Computed values

1. CdPb5SeTe5 [P3m1, trigonal]: PBEsol directionally averaged hole effective mass (harmonic mean) 0.186 m₀
2. Ge6Se5Te [C2/m], at 2 GPa: BEEF-vdW calculated minimum vertical band gap 0.207 eV
3. C4H12Cl6O4Ta2 [P-1, triclinic]: r²SCAN+D3(BJ)-ATM volume per atom 13.5 Å³ per atom
4. carbon bisulfide [Pbcn, orthorhombic], P = 1.5 GPa: SCAN calculated minimum vertical band gap 2.868 eV